Computed values

Within rev-vdW-DF2, ordered Hf₀.₅Zr₀.₅O₂ (space group P2₁/c, No. 14) is found to have an energy relative to the Pc structure of 47.76 meV/atom.